Simulation summary

- Mo6B2Ge [P312]: LAK (remark: doubtful: it includes the strain energy of another functional's geometry) mixing energy relative to Mo2Ge and Mo2B in the P-31m structure 168.4 meV/atom
- Mo6BGe2 [P-31m]: PET-MAD-S 1.6 (machine-learned potential) (remark: doubtful: the cell and its end members may not have kept one structure) mixing energy relative to Mo2Ge and Mo2B in the P-31m structure 22.53 meV/atom